DFT results

* MnMg₂IBr₅ [Cm], spins alternating (001) planes: vdW-DF2 magnetic moment 0.00 Bohr magnetons per atom
* CrOs3Al2 [Cmmm]: SevenNet-0 (machine-learned potential) ΔEf -0.32 eV/atom